Crystal & Case & Functional & Remark & Adsorption energy (negative if bound) [eV] \\
\hline
Cp2Ru on the clean GaSb(110) surface & non-dissociative adsorption, θ = 0.63 nm⁻² & HSE06-D3//r2SCAN+rVV10 & the same calculation in r2SCAN+rVV10 missed its lab check & -0.85 \\